H-covered AlN(0001) surface, reaction N2H4(g) + H* → N2H3* + H2(g) (exchange with a surface group; the molecule's H atom bonds to the surface group's H atom, and the rest of the molecule stays on the surface) at a surface Al atom, three in four outer atoms covered by H, A = 1.00 nm² by rev-vdW-DF2//r2SCAN+rVV10 (remark: not checked against measurements; includes a rearrangement of the surface) -> adsorption energy E_ads of the reactant (negative = exothermic) -3.29 eV
β-Si3N4(0001) with 6.0 F and 6.0 NH per nm², etch step (*N)2(*NH)SiF + H2O(g) → (*N)(*NH)SiF(OH) + *NH (H2O breaking the Si-N back bond (to *N)), 1.50 nm² cell by HSE06-D3(BJ)//r2SCAN+rVV10 (remark: not checked against measurements) -> adsorption energy E_ads before reaction (negative = exothermic) -0.39 eV, E(product) − E(separated reactants) 0.78 eV, ΔE_rxn (separated reactants → product, best site found) 0.16 eV
OH-terminated α-cristobalite SiO₂(101), 4.9 single SiOH/nm², reaction O-Si(OEt)3* + O3 → O-Si(OEt)2(OCHMe-OOOH)* (oxidant's insertion; following O-H* + Si(OEt)4 → O-Si(OEt)3* + EtOH; the grafted Si is bonded to one O of the surface), surface supercell of 1.63 nm² by RPBE//r2SCAN+rVV10 (remark: not checked against measurements) -> E_ads before reaction (negative = bound) 0.14 eV, energy of the product relative to the separated reactants -1.61 eV
unpassivated In₀.₅Ga₀.₅As(110) surface, etch step HF(g) → F (on 1 Ga) + H (on 1 As) (HF splitting its H-F bond, starting over Ga and As), in-plane cell area of 1.46 nm² by RPBE//r2SCAN+rVV10 (remark: not checked against measurements; the alloy is an ordered stand-in) -> adsorption energy E_ads before reaction (negative = exothermic) -0.22 eV, E(product) − E(separated reactants) -0.33 eV, ΔE of the same dissociation, separated reactants to lowest-energy product found, bonding not necessarily as in the equation -0.52 eV
bare (110) facet of IrO₂, etch step SF6(g) → 3 F (each on 1 Ir) + SF3 (on 1 O) (SF6 breaking its S-F bond), cell area 1.20 nm² by RPBE//r2SCAN+rVV10 (remark: not checked against measurements) -> E_ads before reaction (negative = bound) 0.39 eV
silicon (100)-(2×1) surface, dimer dangling bonds each saturated by one H, reaction Si-H* + VO(OiPr)3 → Si-VO(OiPr)2* + iPrOH (ligand exchange on a hydrogen-ended surface), surface supercell of 1.18 nm² by rev-vdW-DF2//r2SCAN+rVV10 (remark: not checked against measurements) -> E_ads before reaction (negative = bound) -0.69 eV, reaction energy from separated reactants to separated products 0.56 eV, reaction energy at the most stable site found, from separated reactants to separated products 0.41 eV, reaction energy from separated reactants to adsorbed products, before desorption 0.36 eV, desorption energy of the gaseous product 0.20 eV
clean m-WO₃(001), etch step *W + *OH + HF(g) → *W-F + H2O(g) (HF turning OH into H2O; once the site has reacted with 1 HF), cell area 1.08 nm² by HSE06-D3(BJ)//r2SCAN+rVV10 (remark: not checked against measurements) -> E_ads before reaction (negative = bound) -0.49 eV, reaction energy from the separated reactants to the separated products 1.37 eV, reaction energy from the separated reactants to the separated products, at the best site found 0.09 eV, reaction energy from the separated reactants to the adsorbed products, before desorption -0.66 eV
fluorinated wurtzite ZnO (101̄0) surface carrying 11.9 F atoms per nm², etch step *ZnF2 + HCl(g) → *ZnF2-Cl + H (on 1 O), where Cl is shared with Zn (HCl splitting its H-Cl bond), in-plane cell area of 1.34 nm² by rev-vdW-DF2//r2SCAN+rVV10 (remark: not checked against measurements; the surface is metastable, as it has a lower form) -> adsorption energy E_ads before reaction (negative = exothermic) -0.27 eV, E(product) − E(separated reactants) -0.90 eV
fluorinated alpha-Al₂O₃(0001), 10.2 F/nm², ligand transfer F* + HBr → Br* + HF, which hands Br to a top Al atom (originally bonded to 2 O and 2 F), cell area 1.37 nm² by ωB97M-V//r2SCAN+rVV10 (remark: not checked against measurements; the starting site has a lower form) -> E_ads before reaction (negative = bound) -0.33 eV, reaction energy from the separated reactants to the separated products 0.16 eV
hydroxylated bixbyite In2O3(111), with 3.4 bridging OH per nm², reaction O-H* + In(EtCp) → O-In* + EtCpH (first ligand exchange), 1.78 nm² cell by HSE06-D3(BJ)//r2SCAN+rVV10 (remark: not checked against measurements; a bond of the adsorbed molecule has already changed; its electronic state is in doubt) -> E_ads before reaction (negative = bound) -1.42 eV
bare InP (110) surface, reaction Sb(CH3)3(g) → Sb(CH3)2* + CH3* (dissociative adsorption; Sb(CH3)2 goes to the P atom and CH3 to the In atom) at two top atoms that face each other across a trough (bare In and bare P), simulation cell of area 1.47 nm² by rev-vdW-DF2//r2SCAN+rVV10 (remark: not checked against measurements) -> adsorption energy E_ads of the reactant (negative = exothermic) -0.98 eV, energy of reaction from isolated reactants to product -0.60 eV
bare GaN(101̄0), reaction N2H4(g) → N2H3* + H* (dissociative adsorption; N2H3 goes to the Ga atom and H to the N atom) at two top atoms that face each other across a trough (bare Ga and bare N), surface supercell of 1.32 nm² by rev-vdW-DF2//r2SCAN+rVV10 (remark: not checked against measurements) -> E_ads before reaction (negative = bound) -2.01 eV, energy of the product relative to the separated reactants -2.39 eV
hydrogen-covered germanium (001) 2×1 surface, reaction GaCl3(g) + H* → GaCl2* + HCl(g) (exchange with a surface group; the two bonds swap partners) at a surface Sn atom next to Ge, surface supercell of 2.56 nm² by HSE06-D3(BJ)//r2SCAN+rVV10 (remark: not checked against measurements) -> E_ads before reaction (negative = bound) -1.05 eV, reaction energy from separated reactants to separated products -0.27 eV, reaction energy from separated reactants to adsorbed products, before desorption -0.61 eV, desorption energy of the gaseous product 0.34 eV
bare (100) facet of ZrN, etch step *Zr + *NH2 + HF(g) → *Zr-F + NH3(g) (HF turning NH2 into NH3; once the site has reacted with 2 HF), cell area 1.36 nm² by r2SCAN+rVV10 (remark: not checked against measurements) -> E_ads before reaction (negative = bound) -0.95 eV, reaction energy from the separated reactants to the separated products -0.43 eV, reaction energy from the separated reactants to the adsorbed products, before desorption -2.18 eV
InN(0001̄):H, reaction GaCl3(g) + H* → GaCl2* + HCl(g) (exchange with a surface group; the molecule's Cl atom bonds to the surface group's H atom, and the rest of the molecule stays on the surface) at a surface N atom, three-quarters of the surface atoms H-terminated, A = 1.30 nm² per cell by r2SCAN+rVV10 (remark: not checked against measurements) -> E_ads before reaction (negative = bound) -3.52 eV, reaction energy from separated reactants to separated products -0.26 eV, reaction energy from separated reactants to adsorbed products, before desorption -0.68 eV, desorption energy of the gaseous product 0.41 eV
bare GaAs(110), reaction H2S(g) → SH* + H* (dissociative adsorption; SH goes to the Ga atom and H to the As atom) at two top atoms that face each other across a trough (bare Ga and bare As), surface supercell of 1.35 nm² by r2SCAN+rVV10 (remark: not checked against measurements) -> E_ads before reaction (negative = bound) -0.86 eV, energy of the product relative to the separated reactants -0.68 eV
hydrogen-passivated (2×1) reconstruction of the germanium (001) surface, outside the reaction site, reaction Si2Cl6(g) → SiCl3* + SiCl3* (dissociative adsorption) at the two atoms of one dimer (bare Ge and bare Ge), surface supercell of 2.56 nm² by HSE06-D3(BJ)//r2SCAN+rVV10 (remark: not checked against measurements) -> E_ads before reaction (negative = bound) -0.85 eV
otherwise bare GaP(001)-(2×4) with surface heterodimers, reaction AsH3(g) + CH3* → AsH2* + CH4(g) (exchange with a surface group; the molecule's H atom bonds to the surface group's C atom, and the rest of the molecule stays on the surface) at a surface Ga atom, H on an adjacent P, 2.36 nm² surface cell by ωB97M-V//r2SCAN+rVV10 (remark: not checked against measurements) -> E_ads before reaction (negative = bound) -0.54 eV, reaction energy from separated reactants to separated products -0.62 eV, reaction energy from separated reactants to adsorbed products, before desorption -0.77 eV, desorption energy of the gaseous product 0.15 eV
(110) surface of CuCl, ligand transfer Cl* + Htfac → tfac* + HCl (tfac = trifluoroacetylacetonate), which hands tfac to a top Cu atom (originally bonded to 3 Cl), cell area 1.60 nm² by rev-vdW-DF2//r2SCAN+rVV10 (remark: not checked against measurements; the whole slab distorted, so it may not be the real surface) -> E_ads before reaction (negative = bound) -0.58 eV, reaction energy from the separated reactants to the separated products 0.79 eV, reaction energy from the separated reactants to the adsorbed products, before desorption 1.31 eV, ΔEr between separated reactants and separated products, surface in its lowest-lying structure found 0.71 eV
hydroxylated rutile-SnO₂(110) carrying 4.7 terminal OH nm⁻² and 4.7 bridging OH nm⁻², reaction OH* + H2O2 → OOH* + H2O (surface group's replacement), surface supercell of 1.29 nm² by r2SCAN+rVV10 (remark: not checked against measurements; sensitive to the slab's thickness) -> E_ads before reaction (negative = bound) -0.66 eV, reaction energy from separated reactants to separated products 0.16 eV, reaction energy at the most stable site found, from separated reactants to separated products -0.23 eV, reaction energy from separated reactants to adsorbed products, before desorption -0.57 eV, desorption energy of the gaseous product 0.72 eV
bare monoclinic ZrO₂(1̄11), reaction Ti(NMe2)4 → Ti(NMe2)3* + NMe2* (dissociative adsorption), simulation cell of area 1.33 nm² by HSE06-D3(BJ)//r2SCAN+rVV10 (remark: not checked against measurements) -> adsorption energy E_ads of the reactant (negative = exothermic) -3.23 eV, energy of reaction from isolated reactants to product -2.53 eV, ΔE from the isolated reactants to the product at the lowest-energy site found -3.91 eV
bare Si₀.₅Ge₀.₅(100) with buckled dimers (p(2×2)), etch step SOCl2(g) → Cl (on 1 Si) + SOCl (on 1 Ge) (SOCl2 breaking its S-Cl bond), in-plane cell area of 1.22 nm² by r2SCAN+rVV10 (remark: not checked against measurements; one random arrangement of the alloy) -> adsorption energy E_ads before reaction (negative = exothermic) -1.15 eV, E(product) − E(separated reactants) -3.10 eV
ScF3(100) at its fivefold site, ligand transfer F* + Ga(CH3)3 → CH3* + GaF(CH3)2, which hands CH3 to a top Sc atom (originally bonded to 5 F), 1.62 nm² cell by HSE06-D3(BJ)//r2SCAN+rVV10 (remark: not checked against measurements) -> E_ads before reaction (negative = bound) -1.28 eV, reaction energy from the separated reactants to the separated products 1.53 eV, reaction energy from the separated reactants to the adsorbed products, before desorption -0.25 eV, product desorption energy 1.78 eV
diamond(111) surface with a full monolayer of H, one per top C atom, etch step (*C)3CH + HF(g) → (*C)3CF + H2(g) (HF replacing H), in-plane cell area of 0.88 nm² by RPBE//r2SCAN+rVV10 (remark: not checked against measurements) -> adsorption energy E_ads before reaction (negative = exothermic) 0.04 eV, reaction energy from separated reactants to separated products 0.84 eV, reaction energy from separated reactants to adsorbed products 0.86 eV, desorption energy of the gas-phase product -0.02 eV
(100) surface of LiF, ligand transfer F* + Al(C2H5)3 → C2H5* + AlF(C2H5)2, which hands C2H5 to a top Li atom (originally bonded to 5 F), cell area 1.18 nm² by rev-vdW-DF2//r2SCAN+rVV10 (remark: not checked against measurements) -> E_ads before reaction (negative = bound) -0.98 eV, reaction energy from the separated reactants to the separated products 1.61 eV, reaction energy from the separated reactants to the adsorbed products, before desorption 0.94 eV, product desorption energy 0.67 eV
OH-terminated β-Ga₂O₃(010) with 5.8 terminal OH/nm² plus 5.8 bridging OH/nm², reaction OH* + H2S → SH* + H2O (surface group's replacement), surface supercell of 1.37 nm² by RPBE//r2SCAN+rVV10 (remark: not checked against measurements) -> E_ads before reaction (negative = bound) 0.12 eV, reaction energy from separated reactants to separated products -0.09 eV, reaction energy from separated reactants to adsorbed products, before desorption 0.12 eV, desorption energy of the gaseous product -0.21 eV
bare GaN(101̄0), reaction Ga(CH3)3(g) → Ga(CH3)2* + CH3* (dissociative adsorption; Ga(CH3)2 goes to the N atom and CH3 to the In atom) at two bonded surface atoms (bare In and bare N), surface supercell of 1.32 nm² by HSE06-D3(BJ)//r2SCAN+rVV10 (remark: not checked against measurements) -> E_ads before reaction (negative = bound) -2.06 eV, energy of the product relative to the separated reactants -3.01 eV
(0001) surface of LaF₃, ligand transfer F* + BF2Cl → Cl* + BF3, which hands Cl to a top La atom (originally bonded to 9 F), cell area 1.33 nm² by r2SCAN+rVV10 (remark: not checked against measurements) -> E_ads before reaction (negative = bound) -1.38 eV, reaction energy from the separated reactants to the separated products -0.80 eV, reaction energy from the separated reactants to the adsorbed products, before desorption -1.27 eV, product desorption energy 0.48 eV
ZnF₂(110) with a single ZnF₂ unit added, ligand transfer F* + Al(CH3)3 → CH3* + AlF(CH3)2, which hands CH3 to the added Zn atom (originally bonded to 5 F), cell area 1.65 nm² by rev-vdW-DF2//r2SCAN+rVV10 (remark: not checked against measurements) -> E_ads before reaction (negative = bound) -1.98 eV
3C-SiC(001)-2x1, H-covered except at the site, reaction N2(g) → N2* (addition to dangling bonds; one N atom bonds to each site) at the two atoms of one dimer (bare Si and bare Si), surface supercell of 1.52 nm² by rev-vdW-DF2//r2SCAN+rVV10 (remark: not checked against measurements; one of the step's bonds has already formed) -> E_ads before reaction (negative = bound) -0.22 eV